DFT results

r²SCAN predicts that a (001) slab of La₂BaO₄ [Pnma, No. 62] has an EA (semi-local DFT) of 1.19 eV and a semilocal ionisation potential IP = E_vac − EV of 4.78 eV. r²SCAN predicts that a (231) slab of V₃Ta₂Si₃ [Ibam, No. 72] has a workfunction of 4.27 eV.